First-principles data

rhombohedral SnMn2MgO6 [#146] | r2SCAN+U | bulk modulus: 170 GPa
C15 Os2Pr | DFT-r2SCAN | bulk modulus: 205 GPa
Sc6CS5 [C2/m] | DFT-r2SCAN | bulk modulus: 106 GPa
tetragonal AlGa2Zr [#119] | DFT-r2SCAN | bulk modulus: 111 GPa
triclinic TaLi8O6 [#2] | DFT-r2SCAN | bulk modulus: 106 GPa
Sr3Al2Sb4 [C2/c] | r2SCAN+rVV10 | bulk modulus: 40 GPa
tetragonal Au2Pt5Mn [#139] | DFT-r2SCAN | bulk modulus: 212 GPa
trigonal Ge2Te3 [#162] | r2SCAN+rVV10 | bulk modulus: 32 GPa
orthorhombic Ag4BaGe2 [#65] | DFT-r2SCAN | bulk modulus: 68 GPa
tetragonal VMg2O4 [#141] | r2SCAN+U | bulk modulus: 169 GPa
hexagonal ZnHf2N [#194] | DFT-r2SCAN | bulk modulus: 154 GPa
cubic Rh6Mn2B [#225] | DFT-r2SCAN | bulk modulus: 215 GPa